Na₅Tm₄Si₄O₁₆F [I4̄, no. 82]
functional: r2SCAN meta-GGA
298 K rms displacement ⟨u_c²⟩^(1/2) of oxygen atoms: 0.087 Å
√⟨u_⊥c²⟩ of O at 298 K: 0.085 Å
298 K rms displacement ⟨u_c²⟩^(1/2) of fluorine atoms: 0.108 Å
√⟨u_⊥c²⟩ of F at 298 K: 0.092 Å

manganese gallium molybdenum oxide MnGaMoO₆ [P4₂nm, no. 102]
functional: r2SCAN+U
298 K rms displacement ⟨u_c²⟩^(1/2) of manganese atoms: 0.049 Å
√⟨u_⊥c²⟩ of Mn at 298 K: 0.052 Å
298 K rms displacement ⟨u_c²⟩^(1/2) of gallium atoms: 0.054 Å
√⟨u_⊥c²⟩ of Ga at 298 K: 0.063 Å
298 K rms displacement ⟨u_c²⟩^(1/2) of molybdenum atoms: 0.048 Å
√⟨u_⊥c²⟩ of Mo at 298 K: 0.054 Å

Na2Pr4O2Cl9 [P21/m]
functional: r2SCAN meta-GGA
rms displacement of O along the a axis at 298 K: 0.102 Å
root-mean-square displacement of oxygen atoms along b at 298 K: 0.091 Å
298 K rms displacement ⟨u_c²⟩^(1/2) of oxygen atoms: 0.101 Å
rms displacement of Cl along the a axis at 298 K: 0.148 Å
root-mean-square displacement of chlorine atoms along b at 298 K: 0.146 Å
298 K rms displacement ⟨u_c²⟩^(1/2) of chlorine atoms: 0.134 Å

barium disulfide [C2/c, no. 15]
functional: r2SCAN+rVV10
rms displacement of Ba along the a axis at 298 K: 0.120 Å
root-mean-square displacement of barium atoms along b at 298 K: 0.122 Å
298 K rms displacement ⟨u_c²⟩^(1/2) of barium atoms: 0.116 Å
rms displacement of S along the a axis at 298 K: 0.119 Å
root-mean-square displacement of sulfur atoms along b at 298 K: 0.132 Å
298 K rms displacement ⟨u_c²⟩^(1/2) of sulfur atoms: 0.130 Å